DFT results

| Crystal | Space group | Case | Theory | Remark | Result |
|---|---|---|---|---|---|
| AuSbS$_2$ | P$\bar{1}$, No. 2 | neutral antimony vacancy, 32-site supercell, all Δμ = 0 relative to the elemental phases | GGA-PBEsol | doubtful: it includes the strain energy of another functional's geometry | formation energy 1.69 eV |
| HfAgZn | P-6m2 | (11-20) surface, 6.8 Å film | GGA-PBEsol | - | density of states within about 0.2 eV of the Fermi level 1.002 states/eV per atom |